Simulation summary

gaseous Ga(O2CH)2, name: bis(formato)gallium by ωB97M-V//ωB97X-D3(BJ) => contribution of gallium 4s atomic orbitals to the molecular orbital that loses an electron on vertical ionization 40 %, contribution of oxygen 2p atomic orbitals to the molecular orbital that loses an electron on vertical ionization 25 %, contribution of gallium 4p atomic orbitals to the molecular orbital that loses an electron on vertical ionization 25 %, fraction of the orbital vacated by vertical ionization not spanned by the occupied free-atom shells 5 %, rms radius of the orbital vacated by ionization without geometry relaxation 1.8 angstrom
gaseous Ga(acac), name: (acetylacetonato)gallium by ωB97M-V//ωB97X-D3(BJ) => contribution of gallium 4s atomic orbitals to the molecular orbital that loses an electron on vertical ionization 57 %, contribution of oxygen 2p atomic orbitals to the molecular orbital that loses an electron on vertical ionization 18 %, contribution of gallium 4p atomic orbitals to the molecular orbital that loses an electron on vertical ionization 15 %, rms radius of the orbital vacated by ionization without geometry relaxation 1.8 angstrom
gaseous GaCl2(NH3), name: amminedichlorogallium by ωB97M-V//ωB97X-D3(BJ) => contribution of gallium 4s atomic orbitals to the molecular orbital that loses an electron on vertical ionization 38 %, contribution of chlorine 3p atomic orbitals to the molecular orbital that loses an electron on vertical ionization 28 %, contribution of gallium 4p atomic orbitals to the molecular orbital that loses an electron on vertical ionization 22 %, fraction of the orbital vacated by vertical ionization not spanned by the occupied free-atom shells 7 %, rms radius of the orbital vacated by ionization without geometry relaxation 1.9 angstrom
gaseous Ga(OH), name: hydroxogallium by ωB97M-V//ωB97X-D3(BJ) => contribution of gallium 4s atomic orbitals to the molecular orbital that loses an electron on vertical ionization 49 %, contribution of oxygen 2p atomic orbitals to the molecular orbital that loses an electron on vertical ionization 35 %, contribution of gallium 4p atomic orbitals to the molecular orbital that loses an electron on vertical ionization 11 %, rms radius of the orbital vacated by ionization without geometry relaxation 1.7 angstrom
gaseous GaClBr, name: bromochlorogallium by ωB97M-V//ωB97X-D3(BJ) => contribution of gallium 4s atomic orbitals to the molecular orbital that loses an electron on vertical ionization 38 %, contribution of bromine 4p atomic orbitals to the molecular orbital that loses an electron on vertical ionization 23 %, contribution of chlorine 3p atomic orbitals to the molecular orbital that loses an electron on vertical ionization 17 %, contribution of gallium 4p atomic orbitals to the molecular orbital that loses an electron on vertical ionization 16 %, fraction of the orbital vacated by vertical ionization not spanned by the occupied free-atom shells 6 %, rms radius of the orbital vacated by ionization without geometry relaxation 2.0 angstrom